1. TaTi₃V₂Cu₂ (Pmm2): PBEsol volume 14.3 Å³ per atom